{"formula": "Mo6HoSe8", "sg": "R-3", "xc": "r2SCAN meta-GGA", "Ho 5d orbital occupancy per atom": 1.7, "Mo 4d orbital occupancy per atom": 5.2, "normalized first moment of the occupied Mo 4d projected density of states about E_F [eV]": -2.46, "Se 4p orbital occupancy per atom": 4.4, "normalized first moment of the occupied Se 4p projected density of states about E_F [eV]": -3.59}
{"formula": "Zn3Ni2Sc2", "sg": "C2/m", "xc": "r2SCAN meta-GGA", "Sc 3d orbital occupancy per atom": 2.0, "normalized first moment of the occupied Sc 3d projected density of states about E_F [eV]": -1.93, "Ni 3d orbital occupancy per atom": 8.9, "normalized first moment of the occupied Ni 3d projected density of states about E_F [eV]": -2.05, "Zn 3d orbital occupancy per atom": 10, "normalized first moment of the occupied Zn 3d projected density of states about E_F [eV]": -7.42}